diffusion of the pair of substitutional Ru and a vacancy on Ti sites along the (011) twin boundary in C54 TiSi2, with a the shortest axis and c the longest
functional: PBEsol
remark: not checked against measurements
barrier height for diffusive migration along [011̄]: 4.21 eV

rock salt MgO, palladium hopping between interstitial positions, path: the lowest for long-range travel, charge 0
functional: r2SCAN
remark: not checked against measurements
activation energy for migration: 0.38 eV
migration volume (positive if pressure raises the barrier): 0.5 Å^3
strain derivative of the migration barrier for biaxial strain in the (001) plane (tensile positive), minimum over orientations: -39 meV/%
maximum ∂Em/∂ε_biax over orientations, (001) plane, tensile strain positive: 55 meV/%
min. dE_m/dε over orientations (uniaxial stress ∥ [110], tensile ε > 0): -27 meV/%
(∂Em/∂ε)_max over orientations, uniaxial stress along [110], tension positive: 47 meV/%

Re (P63/mmc), Zn migration by the vacancy mechanism, on Re's site, paired with a vacancy of Re
functional: r2SCAN
remark: not checked against measurements
migration energy for three-dimensional diffusion: 1.81 eV
energy of the highest solute–vacancy exchange transition state above the lowest-energy solute–vacancy pair: 1.30 eV
solute–vacancy binding enthalpy at 0 K (positive when the pair is bound): 0.19 eV

diffusion of the interstitial N along the coincidence interface of NiAl(110) with Si-terminated 3C-SiC(111), domain-matched at 10:14 surface unit cells, 10.9° twist, SiC carrying strains of 1.4% and -0.6%
functional: RPBE
remark: the same calculation in r2SCAN missed its lab check; an idealized interface
barrier height for diffusive migration along [001]: 2.39 eV
barrier height for diffusive migration along [11̄0]: 2.39 eV
lowest-direction migration energy relative to bulk: 1.98 eV
migration barrier in the easiest direction minus the bulk's, plus the segregation energy: -0.68 eV

CoSi₂ (Fm3̄m, no. 225), vacancy-mediated indium diffusion, substitutional on the Si site, paired with V_Si
functional: optB86b-vdW on r2SCAN geometries
remark: not checked against measurements; activation energies built on it missed their lab check
migration barrier within the (11̄1) plane: 1.49 eV
upper bound on the 3D migration barrier: 1.50 eV
energy of the highest solute–vacancy exchange transition state above the lowest-energy solute–vacancy pair: 1.49 eV

Ni₂Al₃ (P3̄m1, no. 164), vacancy-mediated calcium diffusion, substitutional on the Al site, paired with V_Al
functional: PBEsol on r2SCAN geometries
remark: not checked against measurements; activation energies built on it missed their lab check
migration barrier within the (001) plane: 2.70 eV
upper bound on the 3D migration barrier: 3.05 eV
energy of the highest solute–vacancy exchange transition state above the lowest-energy solute–vacancy pair: 2.72 eV

monoclinic ZrO₂, vanadium hopping between interstitial positions, path: the lowest for long-range travel along one line, charge +2
functional: r2SCAN
remark: not checked against measurements
activation energy for migration: 2.33 eV

RuAl (Pm3̄m, no. 221), vacancy-mediated gallium diffusion, substitutional on the Al site, paired with V_Al
functional: RPBE on r2SCAN geometries
remark: not checked against measurements; a structure wasn't relaxed in its final electronic state; an upper bound; activation energies built on it missed their lab check
migration energy for three-dimensional diffusion: 2.95 eV
energy of the highest solute–vacancy exchange transition state above the lowest-energy solute–vacancy pair: 2.64 eV

Ti₂AlN (P6₃/mmc, no. 194), vacancy-mediated rhenium diffusion, substitutional on the Al site, paired with V_Al
functional: PBEsol on r2SCAN geometries
remark: not checked against measurements; activation energies built on it missed their lab check
migration barrier within the (001) plane: 1.09 eV
energy of the highest solute–vacancy exchange transition state above the lowest-energy solute–vacancy pair: 1.09 eV

Ta₄N₅ (I4/m, no. 87), platinum hopping between interstitial positions
functional: PBEsol on r2SCAN geometries
remark: not checked against measurements
energy barrier for migration parallel to [001]: 4.65 eV
upper bound on the 3D migration barrier: 4.65 eV
formation energy of the highest transition state for Pt migration, referenced to bulk Pt: 9.11 eV

Ti2AlC (P63/mmc), Mg migration by the vacancy mechanism, on Al's site, paired with a vacancy of Al
functional: r2SCAN
remark: not checked against measurements; activation energies built on it missed their lab check
migration barrier within the (001) plane: 0.88 eV
energy of the highest solute–vacancy exchange transition state above the lowest-energy solute–vacancy pair: 0.80 eV

Ta₂N (P3̄1m, no. 162), vacancy-mediated gallium diffusion, substitutional on the Ta site, paired with V_Ta
functional: RPBE on r2SCAN geometries
remark: not checked against measurements; activation energies built on it missed their lab check
migration barrier within the (001) plane: 3.65 eV
upper bound on the 3D migration barrier: 3.86 eV
energy of the highest solute–vacancy exchange transition state above the lowest-energy solute–vacancy pair: 3.27 eV

diffusion of the Co self-interstitial along the coincidence interface of Si-terminated CoSi2(111) with N-terminated WC-type TaN(0001), domain-matched at 7:12 surface unit cells, 10.9° twist, TaN carrying strains of -2.2% and -2.2%
functional: r2SCAN
remark: this method missed its lab check; an idealized interface; not relaxed in its magnetic state; a lower structure may exist; the clean interface may be only metastable
barrier height for diffusive migration along [1̄01]: 1.66 eV
barrier height for diffusive migration along [12̄1]: 1.66 eV
lowest-direction migration energy relative to bulk: -1.04 eV
migration barrier in the easiest direction minus the bulk's, plus the segregation energy: -1.09 eV

IrAl (Pm-3m), Sc migration by the vacancy mechanism, on Ir's site, paired with a vacancy of Ir
functional: optB86b-vdW on r2SCAN geometries
remark: not checked against measurements; an upper bound; activation energies built on it missed their lab check
migration energy for three-dimensional diffusion: 4.60 eV
energy of the highest solute–vacancy exchange transition state above the lowest-energy solute–vacancy pair: 1.80 eV

CaF₂ (Fm3̄m, no. 225), nitrogen hopping between interstitial positions, path: the lowest for long-range travel, charge +1
functional: HSE06
remark: not checked against measurements
activation energy for migration: 0.97 eV
migration volume (positive if pressure raises the barrier): -0.4 Å^3

TiB₂ (P6/mmm, no. 191), magnesium hopping between interstitial positions
functional: RPBE on r2SCAN geometries
remark: not checked against measurements
migration barrier within the (001) plane: 0.72 eV
migration energy for three-dimensional diffusion: 1.49 eV
ΔE (true interstitial − most stable form, on a host atom's site): 0.27 eV
migration barrier for purely interstitial diffusion, without occupying a host lattice site: 0.45 eV